First-principles data

Formula; Symmetry; Functional; Remark; Result
tetragonal Sr2OPo; P4/nmm, no. 129; r²SCAN; -; hole effective mass (harmonic mean over directions) 0.622 m_0
Pb2Sn4Se5Te; P3m1; r²SCAN; -; hole effective mass (harmonic mean over directions) 0.151 m_0
monoclinic Be2Ge2P3Bi; C2, no. 5; r²SCAN; -; hole effective mass (harmonic mean over directions) 0.196 m_0
rhombohedral Ca4N2ClI; R-3m, no. 166; GGA-PBEsol; -; "hole effective mass (harmonic mean over directions) 0.571 m_0; GH 38.94 GPa; polycrystalline Young's modulus (Hill) 95.97 GPa; C11 127.6 GPa; C12 36.84 GPa"
tetragonal Ba3PtO4; I4/mmm, no. 139; HSE; doubtful; hole effective mass (harmonic mean over directions) 2.582 m_0
orthorhombic zinc gallium oxide (ZnGa2O4); Imma, no. 74; r²SCAN; doubtful; hole effective mass (harmonic mean over directions) 1.740 m_0
In5GaSe6; Cm; r2SCAN+D3(BJ); -; "hole effective mass (harmonic mean over directions) 0.576 m_0; highest Γ-point phonon frequency of the simulation cell 260.9 cm-1; enthalpy of mixing ΔH_mix from the C2/m end members GaSe and InSe 5.122 meV per atom"
cubic Ca6PtO8; Fm-3m, no. 225; r²SCAN; -; hole effective mass (harmonic mean over directions) 2.100 m_0
cubic Ba2YAsO6; Fm-3m, no. 225; MS2; doubtful; hole effective mass (harmonic mean over directions) 1.437 m_0
monoclinic MgHgZnSSe2; Cc, no. 9; r²SCAN; doubtful; hole effective mass (harmonic mean over directions) 0.364 m_0
ScIn3GaN5; R3m; GGA-PBEsol; -; "hole effective mass (harmonic mean over directions) 0.517 m_0; GH 53.17 GPa; polycrystalline Young's modulus (Hill) 142.1 GPa; C11 231.7 GPa; C12 104.6 GPa"
monoclinic BaSrAu2Si4P6; Pm, no. 6; r2SCAN+D3(BJ); -; hole effective mass (harmonic mean over directions) 0.408 m_0
cubic CsAg3Br4; Pm-3m, no. 221; DFT-LDA; -; "hole effective mass (harmonic mean over directions) 0.599 m_0; GH 10.10 GPa; polycrystalline Young's modulus (Hill) 27.85 GPa; highest Γ-point phonon frequency of the simulation cell 228.4 cm-1; Poisson's ratio (Hill) 0.378; polycrystalline longitudinal sound velocity 2.966 km/s"
tetragonal LiIn3Sb2Te2; P-4m2, no. 115; r²SCAN; -; hole effective mass (harmonic mean over directions) 0.166 m_0
monoclinic Ba6Te2S3Se; C2, no. 5; GGA-PBEsol; -; "hole effective mass (harmonic mean over directions) 0.506 m_0; GH 21.91 GPa; polycrystalline Young's modulus (Hill) 55.30 GPa; Poisson's ratio (Hill) 0.262; polycrystalline longitudinal sound velocity 3.732 km/s"
RaCaPd2O6; P3m1; r²SCAN; -; hole effective mass (harmonic mean over directions) 2.732 m_0
CaBeSi2As4; I-4; r²SCAN; -; hole effective mass (harmonic mean over directions) 0.874 m_0
rhombohedral Na2CoSnI6; R3, no. 146; r²SCAN; doubtful; "hole effective mass (harmonic mean over directions) 0.695 m_0; GH 7.51 GPa; polycrystalline Young's modulus (Hill) 19.89 GPa; C11 30.16 GPa; C12 13.83 GPa; C13 13.62 GPa"
trigonal RbCaSbI6; P312, no. 149; r²SCAN; doubtful; hole effective mass (harmonic mean over directions) 7.599 m_0
Ge3Ga3Sb3SeS2; P31m; rVV10; doubtful: the gap is so narrow that the bands may be inverted; hole effective mass (harmonic mean over directions) 0.232 m_0
monoclinic BeZn2CdTe4; Pm, no. 6; r²SCAN; -; hole effective mass (harmonic mean over directions) 0.282 m_0
rhombohedral GaAlB3N5; R3m, no. 160; GGA-PBEsol; -; "hole effective mass (harmonic mean over directions) 0.974 m_0; GH 164.6 GPa; polycrystalline Young's modulus (Hill) 410.5 GPa; C11 489.3 GPa; C12 165.8 GPa"
tetragonal MgGa2SnN4; I-42m, no. 121; r²SCAN; -; "hole effective mass (harmonic mean over directions) 0.420 m_0; GH 83.62 GPa; polycrystalline Young's modulus (Hill) 214.2 GPa; C11 219.0 GPa; C12 132.6 GPa"
tetragonal CuY3N2S2; P-4m2, no. 115; mTASK; -; hole effective mass (harmonic mean over directions) 1.150 m_0